According to HSE06+D3, C18H12N4 in P-1 (+1.5% biaxial strain in the (001) plane) has a theoretical smallest direct gap of 2.404 eV.